First-principles data

Compound, Symmetry, System, experimental value, Method, Remark, Result
CoAu3Cu2Sn6, "C2/m, No. 12", -, -, PET-OMat-S (machine-learned potential), -, lowest optical phonon at the zone centre (negative if imaginary) 36.17 cm⁻¹
CaBSi, "P-6m2, No. 187", -, -, DFT-PBEsol, -, volume 15.5 Å³/atom
BaAg6P2, "P4/mmm, No. 123", "neutral V_P center, simulation box of 36 atoms", -, r2SCAN+SOC, -, density of states within about 0.4 eV of the Fermi level 0.231 states/eV per atom
MnNi3, "I4/mmm, No. 139", "(100) facet, film 7.0 angstroms in thickness", -, DFT-r2SCAN, -, work function 4.46 eV
Au3GaSn, "P21/m, No. 11", -, -, PET-MAD-S 1.6 (machine-learned potential), doubtful: it relaxed to a cell whose proportions differ from the given one's by over 8%, volume 20.2 Å³/atom
karrooite (MgTi2O5), "Cmcm, No. 63", "Ge_Mg center, 1 of 6 replaced", "undoped MgTi2O5 (pseudobrookite, Cmcm): band gap 3.4 eV", HISS, -, calculated widest gap near the Fermi level 3.389 eV; calculated gap between filled and empty levels 1.847 eV
Ti2Mo, "I4/mmm, No. 139", -, -, DFT-PBEsol, -, density of states within about 0.2 eV of the Fermi level 1.640 states/eV per atom; mean Fermi velocity 2.656 10⁵ m/s
La4AgZn2Al, "R-3m, No. 166", "(10-10) facet, film 6.1 angstroms in thickness", -, r2SCAN+SOC, doubtful: it includes the strain energy of another functional's geometry, surface energy 0.93 J/m2
PdAuSb2, "P-3m1, No. 164", "(10-10) facet, film 7.4 angstroms in thickness", -, DFT-HSE06, doubtful: it includes the strain energy of another functional's geometry, surface energy 0.50 J/m2
Ca3Al2Ge4, "C2/m, No. 12", "(010) facet, film 4.1 angstroms in thickness", -, DFT-HSE06, -, work function 3.62 eV
ordered In0.25Ga0.25Al0.5P0.5Sb0.25As0.25, "Cm, No. 8", -, -, DFT-r2SCAN, -, volume 24.3 Å³/atom
Yb5Cu2Cd, "Fmmm, No. 69", "Ta_Yb center (3-fold site), 1 of 20 replaced", -, DFT-HSE06, doubtful: it includes the strain energy of another functional's geometry, substitution energy 3.24 eV